ωB97M-V/C-PCM//B3LYP-D4 run on the aqueous cleavage of the Si-O bond of Si(OH)F2-OH by HO2⁻ (keeping its O-O bond), 3 further explicit waters, etchant at 1 mol/L, associative path (remark: this method missed its lab check) finished: Gibbs free energy of the reactant complex relative to the separated reactants at 25 °C = -42.1 kJ/mol, Gibbs free energy of the first transition state (Si-O bond formation) relative to the separated reactants at 25 °C = 1.2 kJ/mol, ΔG(INT) vs. separated reactants (adduct, 25 °C) = -46.1 kJ/mol, Gibbs free energy of TS2 (Si–O bond cleavage with H transfer) relative to the separated reactants at 25 °C = 29.7 kJ/mol, ΔG of the product complex vs. separated reactants (25 °C) = -19.9 kJ/mol
DLPNO-CCSD(T)/CBS//B3LYP-D4 plus ωB97M-V/SMD solvation run on aqueous-phase Si–N bond cleavage by H2O in the silicon nitride model cluster Si(NH2)3-NH2, no further explicit solvent waters, etchant at 1 M, associative pathway (remark: this method missed its lab check) finished: Gibbs free energy of the reactant complex relative to the separated reactants at 25 °C = 6.6 kJ/mol, Gibbs free energy difference ΔG at 25 °C of transition state 1 (Si-O formation accompanied by H transfer) with respect to the sum of the isolated reactants = 103.4 kJ/mol, ΔG(INT) vs. separated reactants (adduct, 25 °C) = 1.3 kJ/mol, relative free energy of TS2 at 25 °C (Si-N cleavage, separated reactants taken as zero) = 4.1 kJ/mol, ΔG of the product complex vs. separated reactants (25 °C) = -37.8 kJ/mol
ωB97M-V/C-PCM//B3LYP-D4 run on the aqueous cleavage of the Si-O bond of Si(C6H5)(OH)2-OSiH3 (a cluster model of a low-k film or a silane's monolayer) by OH⁻, 3 further explicit waters, etchant at 1 mol/L, associative path (remark: this method missed its lab check) finished: Gibbs free energy of the reactant complex relative to the separated reactants at 25 °C = -12.7 kJ/mol, Gibbs free energy of the first transition state (Si-O bond formation) relative to the separated reactants at 25 °C = 32.6 kJ/mol, ΔG(INT) vs. separated reactants (adduct, 25 °C) = 10.4 kJ/mol, relative free energy of TS2 at 25 °C (Si-O cleavage, separated reactants taken as zero) = 26.6 kJ/mol, ΔG of the product complex vs. separated reactants (25 °C) = -15.9 kJ/mol
r²SCAN-D4/SMD//B3LYP-D4 run on oxidation of Si(SiH3)(OH)2-H at its Si-H bond by H2O2 with added HF in aqueous solution (cluster model of Si), +3 explicit H2O, [preassociated etchant] = 1 M, stepwise oxidation (remark: this method missed its lab check) finished: Gibbs free energy of the reactant complex relative to the separated reactants at 25 °C = 5.2 kJ/mol, Gibbs free energy of the first transition state (Si-O bond formation and 2 H transfers) relative to the separated reactants at 25 °C = 48.2 kJ/mol, ΔG(INT) vs. separated reactants (adduct, 25 °C) = 48.2 kJ/mol, Gibbs energy of the second transition state relative to the separated reactants, H–O forms, Si–H breaks, O–O breaks and 2 H transfers, 25 °C = 51.8 kJ/mol, ΔG of the product complex vs. separated reactants (25 °C) = -462.7 kJ/mol
ωB97M-V/C-PCM//B3LYP-D4 run on rupture of the silicon–silicon bond in a SiH2(SiH3)-SiH3 cluster representing silicon by HF together with acetic acid in aqueous medium, 3 additional explicit water molecules, 1 M preassociated etchant, associative pathway (remark: this method missed its lab check) finished: Gibbs free energy of the reactant complex relative to the separated reactants at 25 °C = 37.3 kJ/mol
PBE0-D3(BJ)/SMD//B3LYP-D4 run on the aqueous cleavage of the Si-N bond of Si(NH2)2(OH)-NHSiH3 (a cluster model of silicon nitride) by H3PO4, 6 further explicit waters, etchant at 1 mol/L, associative path (remark: this method missed its lab check) finished: Gibbs free energy of the reactant complex relative to the separated reactants at 25 °C = -21.5 kJ/mol, Gibbs free energy of the first transition state (Si-O bond formation) relative to the separated reactants at 25 °C = 12.7 kJ/mol, ΔG(INT1, adduct) at 25 °C relative to separated reactants = -30.5 kJ/mol, relative Gibbs energy of TS2 (2 H transfers, 25 °C, separated reactants = 0) = -15.7 kJ/mol, free energy of intermediate 2 (an adduct) with respect to the isolated reactants at 25 °C = -59.2 kJ/mol, G(TS3, Si-O forming) − G(separated reactants) at 25 °C = -11.0 kJ/mol
ωB97M-V/SMD//B3LYP-D4 run on acid-mediated (H3O⁺) hydrolytic scission of the Si–O bond in aqueous Si(OH)3-OAl(OH)2(H2O) (a molecular model of aluminum silicate), 1 M etchant, 3 more waters treated explicitly, associative channel (remark: this method missed its lab check; includes the metal's uptake of water; the metal may hold too few waters; forms with a further bridge, which can be much lower, were left out) finished: Gibbs free energy of the reactant complex relative to the separated reactants at 25 °C = -28.0 kJ/mol, ΔG(INT1, adduct) at 25 °C relative to separated reactants = 33.0 kJ/mol, ΔG of TS2 vs. separated reactants (H transfer, 25 °C) = 41.6 kJ/mol, free energy of intermediate 2 (an adduct) with respect to the isolated reactants at 25 °C = 15.9 kJ/mol, free energy at 25 °C of the third activated complex (cleavage of the Si-O bond) with the separated reactants taken as zero = 33.4 kJ/mol
DLPNO-CCSD(T)/CBS//B3LYP-D4 plus ωB97M-V/SMD solvation run on aqueous-phase Si–O bond cleavage by H2O in a Si(CH3)(OH)2-OSiH3 cluster model of low-k organosilicate glass, microsolvated by 2 additional waters, in pure water, associative channel (remark: this method missed its lab check) finished: Gibbs free energy of the reactant complex relative to the separated reactants at 25 °C = 18.8 kJ/mol, Gibbs free energy of the first transition state (Si-O bond formation and 2 H transfers) relative to the separated reactants at 25 °C = 123.1 kJ/mol, ΔG(INT1, adduct) at 25 °C relative to separated reactants = 121.5 kJ/mol, free energy of intermediate 2 (an adduct) with respect to the isolated reactants at 25 °C = 61.4 kJ/mol, Gibbs free energy of the third transition state (Si–O cleavage with 3 H transfers) relative to the separated reactants at 25 °C = 128.1 kJ/mol, ΔG of the product complex vs. separated reactants (25 °C) = 32.6 kJ/mol